{"compound": "ordered GaSb0.25As0.75", "space_group": "P-43m", "method": "SCAN", "remark": "doubtful: the gap is so narrow that the bands may be crossed or inverted", "theoretical band gap [eV]": 0.12, "lab value": "GaSb0.25As0.75 (alloy, F-43m): band gap = 1.08 eV (film, 300 K, photoemission)"}
{"compound": "AlFeLa2O6", "space_group": "R-3", "method": "r²SCAN", "remark": "not the ground state", "theoretical band gap [eV]": 1.68}
{"compound": "Co3MoGeSi3", "space_group": "R3", "system": "at p = 4 GPa", "method": "LDA", "theoretical band gap [eV]": 0.00}
{"compound": "InSbS3", "system": "two-dimensional crystal", "method": "GGA-PBEsol", "theoretical band gap [eV]": 0.95}
{"compound": "spinel Sn3N4", "space_group": "Fd-3m", "method": "GGA-PBE", "theoretical band gap [eV]": 0.53, "lab value": "band gap = 1.6 eV (γ, spinel, direct, approximate)"}
{"compound": "wurtzite MgTe", "space_group": "P6_3mc", "system": "[1-100] axis strained by +3%, remaining dimensions unchanged", "method": "HSE06@PBE", "theoretical band gap [eV]": 3.08, "lab value": "unstrained MgTe (β, wurtzite, P63mc): band gap = 3.49 eV (direct)"}
{"compound": "TaGe2", "space_group": "I4/mmm", "system": "+1% uniaxial strain along [100]", "method": "LDA", "theoretical band gap [eV]": 0.00, "lab value": "unstrained TaGe2 (phase not stated): band gap = 0 eV (metallic, no gap)"}
{"compound": "CuMg3O4", "space_group": "Pm-3m", "method": "LDA (VWN)", "theoretical band gap [eV]": 0.00}